Q: What does TASK give for substitutional nitrogen (N_O) near the interface in an amorphous SiO2-on-InGaZnO4 stack, both layers amorphous (1.3 Å into the amorphous SiO2 from interface 1) (remark: one site in one model; shallow levels aren't counted)?
A: The equilibrium trap charge state with E_F at E_v of a-InGaZnO4 is 0.00 e and the stable charge state at the CBM of amorphous InGaZnO4 is -1 e.